Simulation summary

According to r2SCAN meta-GGA, an H atom (of a hydroxyl; nearest O at 0.976 and 2.15 Å; its O has Ga at 1.94 Å (which has 4 O), In at 2.29 Å (5 O), In at 2.59 Å (6 O)) at an O vacancy holding two H (charge +2; as one H on metal and a hydroxyl; the missing O was bonded to 2 In, 1 Ga and 1 Zn; nearest metals Ga at 1.9 Å, Zn at 2.1 Å, In at 2.3 Å, In at 2.5 Å and Zn at 3.3 Å) in amorphous InGaZnO4 (cooled at 3 K/ps) (remark: such values missed their lab check, which had only other elements; a learned potential made the glass) has an electric quadrupole coupling constant C_Q of the ²H nucleus of 0.264 MHz and an EFG asymmetry parameter η of 0.06.